Calculated properties

Compound	Symmetry	Method	Result
Au2Mg3	I4/mmm	r²SCAN	N_5d(EF) of Au in states/(eV·Au atom) 0.042
SnAgZr	Pnma	r²SCAN	ratio of absorption cross-section to particle volume for a small sphere suspended in water at wavelengths of 400 to 700 nm 12 μm²/μm³; ratio of absorption cross-section to particle volume for a small sphere suspended in water at wavelengths of 700 to 1350 nm 5.2 μm²/μm³
NaNiSO4F	C2/c	r2SCAN+U	n(F 2p) per atom summed over filled states 5.8; fluorine 2p band centre (filled states only, valence band top at zero) -3.14 eV
Ru2NbTaLa	I-4m2	r²SCAN	n(La 5d) per atom summed over filled states 2.1; centroid of the occupied La 5d PDOS (EF = 0) -2.06 eV; n(La 4f) per atom summed over filled states 0.2; centroid of the occupied La 4f PDOS (EF = 0) -1.71 eV; n(Ta 5d) per atom summed over filled states 3.8; centroid of the occupied Ta 5d PDOS (EF = 0) -2.40 eV
Ba4Ag3Te	Pm	r²SCAN	elastic stiffness C11 34.7 GPa; elastic stiffness C12 16.8 GPa; elastic stiffness C13 14.0 GPa; elastic stiffness C22 37.0 GPa; elastic stiffness C23 21.6 GPa; elastic stiffness C33 37.1 GPa
Ga3Ag4	R-3	r²SCAN	N_4d(EF) of Ag in states/(eV·Ag atom) 0.058; N_4s(EF) of Ga in states/(eV·Ga atom) 0.097; N_4p(EF) of Ga in states/(eV·Ga atom) 0.38
IrRhLaSi2	I-4m2	r²SCAN	Bader partial charge averaged over La sites 1.57 e; Bader partial charge averaged over Rh sites -0.87 e; Bader partial charge averaged over Ir sites -1.58 e; Bader partial charge averaged over Si sites 0.44 e
RuCo2Zr8	C2/m	r²SCAN	bulk elastic modulus 118 GPa
CaSi2B2O8	P-1	HSE06	calculated electronic band gap 8.0 eV
Mg2NaK3F9	P-3m1	r²SCAN	N_2p(EF) of F in states/(eV·F atom) 1.14
BaB4O6F2	P21/c	r²SCAN	elastic stiffness C11 185 GPa; elastic stiffness C12 17.7 GPa; elastic stiffness C13 25.9 GPa; elastic stiffness C22 45.6 GPa; elastic stiffness C23 18.1 GPa; elastic stiffness C33 191 GPa
Au2Pd2Fe	I4/mmm	r²SCAN	DOS(EF) 0.40 per eV per atom